DFT results

Calculations on orthorhombic Ti2ZnB2 in Cmmm, no. 65 with r2SCAN meta-GGA yield a plasma energy in r2SCAN of 3.68 eV, a resistivity at 300 K of a square wire 8 nm wide in r2SCAN of 26.0 μΩ cm, a phonon-limited resistivity at 77 K by Ziman's formula in r2SCAN of 0.97 μΩ cm, a Drude lifetime of the electrons at 300 K in r2SCAN of 24.5 fs, a rise of the phonon-limited resistivity with temperature at 300 K of 0.473 % per K and a ratio of the highest to the lowest resistivity by direction in r2SCAN of 1.55.
With r2SCAN meta-GGA, we obtain for monoclinic Nb$_{6}$C$_{5}$ a plasma energy in r2SCAN of 3.73 eV, a resistivity at 300 K of a square wire 8 nm wide in r2SCAN of 44.2 μΩ cm, a phonon-limited resistivity at 77 K by Ziman's formula in r2SCAN of 2.87 μΩ cm, a Drude lifetime of the electrons at 300 K in r2SCAN of 10.2 fs, a rise of the phonon-limited resistivity with temperature at 300 K in r2SCAN of 0.455 % per K and a ratio of the highest to the lowest resistivity by direction in r2SCAN of 1.52.
Calculations on Ca$_{3}$Ag$_{4}$Al$_{7}$ in C2/m, monoclinic with r2SCAN meta-GGA yield a plasma energy in r2SCAN of 4.04 eV, a resistivity at 300 K of a square wire 8 nm wide in r2SCAN of 30.1 μΩ cm, a phonon-limited resistivity at 77 K by Ziman's formula in r2SCAN of 4.20 μΩ cm, a Drude lifetime of the electrons at 300 K in r2SCAN of 11.2 fs, a rise of the phonon-limited resistivity with temperature at 300 K of 0.366 % per K and a ratio of the highest to the lowest resistivity by direction in r2SCAN of 2.29.
Calculations on C15 ScAl2 in Fd-3m with r2SCAN meta-GGA yield a plasma energy in r2SCAN of 4.17 eV, a resistivity at 300 K of a square wire 8 nm wide in r2SCAN of 32.1 μΩ cm, a phonon-limited resistivity at 77 K by Ziman's formula in r2SCAN of 1.46 μΩ cm, a Drude lifetime of the electrons at 300 K in r2SCAN of 17.3 fs, a rise of the phonon-limited resistivity with temperature at 300 K in r2SCAN of 0.397 % per K and a ratio of the highest to the lowest resistivity by direction in r2SCAN of 1.00.
With r2SCAN meta-GGA, we obtain for epsilon-Hf$_{3}$N$_{2}$ a plasma energy in r2SCAN of 3.61 eV, a resistivity at 300 K of a square wire 8 nm wide in r2SCAN of 36.8 μΩ cm, a phonon-limited resistivity at 77 K by Ziman's formula in r2SCAN of 3.67 μΩ cm, a Drude lifetime of the electrons at 300 K in r2SCAN of 13.0 fs, a rise of the phonon-limited resistivity with temperature at 300 K in r2SCAN of 0.409 % per K and a ratio of the highest to the lowest resistivity by direction of 1.82.
Calculations on Sr$_{2}$Ni$_{3}$Ge$_{5}$ in Ibam, orthorhombic with r2SCAN meta-GGA yield a plasma energy in r2SCAN of 3.59 eV, a resistivity at 300 K of a square wire 8 nm wide in r2SCAN of 55.2 μΩ cm, a phonon-limited resistivity at 77 K by Ziman's formula in r2SCAN of 7.12 μΩ cm, a Drude lifetime of the electrons at 300 K of 9.7 fs, a rise of the phonon-limited resistivity with temperature at 300 K in r2SCAN of 0.354 % per K and a ratio of the highest to the lowest resistivity by direction in r2SCAN of 1.26.
Calculations on CaAg$_{2}$Al$_{3}$ in P6/mmm, hexagonal with r2SCAN meta-GGA yield a plasma energy in r2SCAN of 5.48 eV, a resistivity at 300 K of a square wire 8 nm wide in r2SCAN of 21.4 μΩ cm, a phonon-limited resistivity at 77 K by Ziman's formula of 1.53 μΩ cm, a Drude lifetime of the electrons at 300 K in r2SCAN of 15.2 fs, a rise of the phonon-limited resistivity with temperature at 300 K in r2SCAN of 0.373 % per K and a ratio of the highest to the lowest resistivity by direction in r2SCAN of 1.47.
With r2SCAN meta-GGA, we obtain for Hf4C3N in R-3m a plasma energy in r2SCAN of 4.70 eV, a resistivity at 300 K of a square wire 8 nm wide in r2SCAN of 32.5 μΩ cm, a phonon-limited resistivity at 77 K by Ziman's formula in r2SCAN of 1.18 μΩ cm, a Drude lifetime of the electrons at 300 K in r2SCAN of 16.5 fs, a rise of the phonon-limited resistivity with temperature at 300 K in r2SCAN of 0.489 % per K and a ratio of the highest to the lowest resistivity by direction of 1.91.
Calculations on Sc$_{2}$NCl$_{2}$ in P$\bar{3}$m1, trigonal with r2SCAN meta-GGA yield a plasma energy in r2SCAN of 3.29 eV, a resistivity at 300 K of a square wire 8 nm wide in r2SCAN of 37.8 μΩ cm, a phonon-limited resistivity at 77 K by Ziman's formula of 2.59 μΩ cm, a Drude lifetime of the electrons at 300 K in r2SCAN of 11.3 fs, a rise of the phonon-limited resistivity with temperature at 300 K in r2SCAN of 0.436 % per K and a ratio of the highest to the lowest resistivity by direction in r2SCAN of 79.97.
Calculations on Mg$_{2}$RhAl$_{4}$Ge$_{2}$ in I4/mmm, tetragonal with r2SCAN meta-GGA yield a plasma energy in r2SCAN of 3.37 eV, a resistivity at 300 K of a square wire 8 nm wide in r2SCAN of 40.9 μΩ cm, a phonon-limited resistivity at 77 K by Ziman's formula in r2SCAN of 4.00 μΩ cm, a Drude lifetime of the electrons at 300 K in r2SCAN of 15.0 fs, a rise of the phonon-limited resistivity with temperature at 300 K of 0.378 % per K and a ratio of the highest to the lowest resistivity by direction in r2SCAN of 3.52.
Calculations on Er$_{6}$YS$_{8}$ in Fm$\bar{3}$m, cubic with r2SCAN meta-GGA yield a plasma energy in r2SCAN of 4.64 eV, a resistivity at 300 K of a square wire 8 nm wide in r2SCAN of 39.0 μΩ cm, a phonon-limited resistivity at 77 K by Ziman's formula of 5.21 μΩ cm, a Drude lifetime of the electrons at 300 K in r2SCAN of 7.9 fs, a rise of the phonon-limited resistivity with temperature at 300 K in r2SCAN of 0.358 % per K and a ratio of the highest to the lowest resistivity by direction in r2SCAN of 1.00.
With r2SCAN meta-GGA, we obtain for ThIr$_{2}$Si$_{2}$ in P4/nmm, tetragonal a plasma energy in r2SCAN of 3.62 eV, a resistivity at 300 K of a square wire 8 nm wide in r2SCAN of 52.5 μΩ cm, a phonon-limited resistivity at 77 K by Ziman's formula in r2SCAN of 9.27 μΩ cm, a Drude lifetime of the electrons at 300 K in r2SCAN of 6.9 fs, a rise of the phonon-limited resistivity with temperature at 300 K in r2SCAN of 0.367 % per K and a ratio of the highest to the lowest resistivity by direction in r2SCAN of 5.49.
With r2SCAN meta-GGA, we obtain for CaNd$_{6}$Se$_{8}$ in Fm$\bar{3}$m, cubic a plasma energy in r2SCAN of 4.39 eV, a resistivity at 300 K of a square wire 8 nm wide in r2SCAN of 46.0 μΩ cm, a phonon-limited resistivity at 77 K by Ziman's formula of 6.17 μΩ cm, a Drude lifetime of the electrons at 300 K in r2SCAN of 8.0 fs, a rise of the phonon-limited resistivity with temperature at 300 K in r2SCAN of 0.348 % per K and a ratio of the highest to the lowest resistivity by direction in r2SCAN of 1.00.
Calculations on Ag$_{2}$CuSbTe$_{4}$ in I$\bar{4}$2m, tetragonal with the bands' velocities (r2SCAN, with PBEsol's spin-orbit correction) yield a plasma energy in r2SCAN of 1.52 eV.
With the bands' velocities (r2SCAN, with PBEsol's spin-orbit correction), we obtain for Hf$_{2}$PdSb$_{3}$ in P$\bar{4}$m2, tetragonal a plasma energy in r2SCAN of 3.83 eV.
With r2SCAN meta-GGA, we obtain for Hf$_{3}$MoZn$_{2}$ in Cmmm, orthorhombic a plasma energy in r2SCAN of 2.76 eV, a resistivity at 300 K of a square wire 8 nm wide in r2SCAN of 74.8 μΩ cm, a phonon-limited resistivity at 77 K by Ziman's formula in r2SCAN of 14.03 μΩ cm, a Drude lifetime of the electrons at 300 K in r2SCAN of 8.0 fs, a rise of the phonon-limited resistivity with temperature at 300 K of 0.354 % per K and a ratio of the highest to the lowest resistivity by direction in r2SCAN of 1.96.